With PBEsol, we obtain for AlGa2P2Sb [I-4m2] a cell volume per atom of 22.8 A^3/atom.
Calculations on TaNaSe2 [P-6m2] with TASK yield a theoretical E_gap of 1.09 eV.